Computed values

| Formula | Space group | Case | Functional | Remark | Result |
|---|---|---|---|---|---|
| GeLiNiSc(331) | F-43m | ISPIN = 1 | r2SCAN+rVV10 | may be polar | surface energy 1.56 J/m² |
| Ti8C3N4 | P4332 | - | r²SCAN | - | shear modulus 168 GPa; Young's modulus 408 GPa |
| AsMgPd2 | Pnma | - | r²SCAN | - | bulk modulus 115 GPa |
| Ba4Sb2O | Pnma | - | r²SCAN | - | density 5.01 g/cm³; energy above competing phases 54 meV/atom; cohesive energy 4.03 eV/atom |
| La3NaSe3Si | I4132 | - | r²SCAN | - | formation energy -1.79 eV per atom |
| O4RhTa | I41md | - | HSE06 | - | calculated least direct gap 2.76 eV; calculated band gap with spin-orbit coupling 2.73 eV |
| PdMo13S26 | R3 | - | HSE06+D3 | - | magnetic moment 0.00 μB per atom |
| AlGa3Mo | R-3m | - | r2SCAN+rVV10 | - | bulk modulus 100 GPa |